* Al₂Fe₄TiHf (#129), 2/2 superlattice: GGA-PBEsol DOS within ~0.4 eV of E_F 0.979 states/eV per atom, spin polarisation near the Fermi level -48.05 %, maximum local spin moment 0.631 Bohr magnetons
* Ni₂MnHfLu (#59), 2/2 superlattice: GGA-PBEsol DOS within ~0.4 eV of E_F 1.013 states/eV per atom, spin polarisation near the Fermi level -12.73 %, maximum local spin moment 2.996 Bohr magnetons
* GaCo₃Sc₄ (#123): LDA DOS within ~0.4 eV of E_F 0.600 states/eV per atom, maximum local spin moment 0.000 Bohr magnetons
* IrRu₂Hf₃ (#123): HSE12s DOS within ~0.4 eV of E_F 0.346 states/eV per atom
* In₂AuCuPd₆ (#5), 1/1 superlattice: r2SCAN-L DOS within ~0.4 eV of E_F 0.402 states/eV per atom
* AlB2-type WB2 (P6/mmm): HSE DOS within ~0.4 eV of E_F 0.376 states/eV per atom
* PtNiYbAs₂ (#67), 1/1 superlattice: r²SCAN (remark: doubtful: the average over energy may be far from the value at the Fermi level itself, and can even change the other way) DOS within ~0.4 eV of E_F 1.749 states/eV per atom
* SnIn₂LiSr (#107): TASK DOS within ~0.4 eV of E_F 0.143 states/eV per atom
* MoAs2 (Cmc21): vdW-DF-C09 DOS within ~0.4 eV of E_F 0.275 states/eV per atom
* CoIrMo₂ (#139): N12 DOS within ~0.4 eV of E_F 0.692 states/eV per atom
* TiIrRhZn (F-43m): r²SCAN (remark: doubtful: the average over energy may be far from the value at the Fermi level itself, and can even change the other way) DOS within ~0.4 eV of E_F 0.229 states/eV per atom
* In₂AgCuAu₈ (#51), 2/2 superlattice: HSE DOS within ~0.4 eV of E_F 0.246 states/eV per atom
* Zr2TeSe (Pmc21), 1 + 1 superlattice: AM05 DOS within ~0.4 eV of E_F 0.455 states/eV per atom
* Pd₂HfCd (#225): vdW-DF2 DOS within ~0.4 eV of E_F 0.623 states/eV per atom
* Co₃Ir₂ (#139): MGGAC DOS within ~0.4 eV of E_F 0.916 states/eV per atom, spin polarisation near the Fermi level -28.21 %, maximum local spin moment 2.101 Bohr magnetons
* InNi₂La (#51): r²SCAN DOS within ~0.4 eV of E_F 0.630 states/eV per atom